Calculated properties

Within PBEsol0, TaTiV2O8 (space group Cm) is found to have a maximum atom-resolved spin moment of 1.342 μ_B.

Within DFT (PBE), TiMnSn (space group P321) is found to have a maximum atom-resolved spin moment of 2.770 μ_B.

ReMoSSe$_3$ (space group P3m1) was studied in DFT (r2SCAN) (remark: doubtful), where its maximum atom-resolved spin moment equals 0.699 μ_B.

Within DFT (PBE), Ca$_7$Fe$_4$Pb$_{13}$ (space group P4/m) is found to have a maximum atom-resolved spin moment of 2.280 μ_B.